Simulation summary

crystal, space group, case, theory, wavenumber of the lowest-lying optical phonon at the Brillouin zone centre (negative if imaginary) [1/cm]
LaNiBi, F-43m, under +2.4% shear between [001] and [110], PET-OMat-S (machine-learned potential), 108.7